formula; symmetry; method; result
Ge₂Na₂O₇Ti; P1̄; r2SCAN meta-GGA; "density 3.92 g/cm³; cohesive energy 5.14 eV/atom"
BrSTi; P3m1; r2SCAN+rVV10; "density 4.02 g/cm³; cohesive energy 4.63 eV/atom; states at Fermi level 0.423 per eV per atom"
CaInMnO₄; C2; r2SCAN+U+rVV10; "density 5.56 g/cm³; energy above competing phases 28 meV/atom"
NaSr2YSe4; Cmmm; r2SCAN meta-GGA; "density 4.37 g/cm³; energy above competing phases 22 meV/atom; cohesive energy 4.53 eV/atom"
As₂BaP; C2/m; r2SCAN+rVV10; "density 4.95 g/cm³; energy above competing phases 11 meV/atom; cohesive energy 3.78 eV/atom"
O₆SnTa₂; C2/c; r2SCAN meta-GGA; "density 8.20 g/cm³; energy above competing phases -28 meV/atom; cohesive energy 6.77 eV/atom"
B₁₂Ni₅V₃; Pm; r2SCAN meta-GGA; "density 6.10 g/cm³; energy above competing phases 49 meV/atom; cohesive energy 6.00 eV/atom; states at Fermi level 0.29 per eV per atom"
As₃HgSi₅Tl; R3m; r2SCAN+rVV10; "density 5.11 g/cm³; energy above competing phases 113 meV/atom; cohesive energy 3.60 eV/atom"
CoFeK₂O₄; Pc; r2SCAN+U; "density 3.40 g/cm³; energy above competing phases 20 meV/atom"
Ba₃FeO₇Os; Cm; r2SCAN+U; "density 6.04 g/cm³; energy above competing phases 78 meV/atom"
Mg₂Ru₅Sn₃; P4/mmm; r2SCAN meta-GGA; "density 9.53 g/cm³; cohesive energy 4.52 eV/atom; states at Fermi level 0.666 per eV per atom"
dipotassium hexafluoronickelate; Fm3̄m; r2SCAN+U; "density 3.21 g/cm³; energy above competing phases -106 meV/atom"